Calculated properties

Calculations on the initial uptake of MoOF4 after the inhibitor acetylacetone (enol) (100 Pa; a full layer wherever it stays) on bare TiN(100) versus amorphous SiO2 with 4.1 OH per nm² (precursor at 10 Pa) with transition-state theory on r2SCAN+rVV10 (no better than guessing on published processes) (remark: this method missed its lab check on sticking probabilities; first steps on ideal surfaces, not a film's selectivity; one patch of a glass that a learned potential made; the limits are for a further step that takes 1 s or no time; the slab has a lower form; this approach missed its lab check on selectivity; uptake on TiN(100) may be too low) yield a lower limit of log10 of the uptake rate on TiN(100) over that on SiO2 (400 °C) of -6.8, a lower limit of log10 of the uptake rate on TiN(100) over that on SiO2 (550 °C) of -8.1, a upper limit of log10 of the uptake rate on TiN(100) over that on SiO2 (400 °C) of 0.5 and a upper limit of log10 of the uptake rate on TiN(100) over that on SiO2 (550 °C) of -2.2.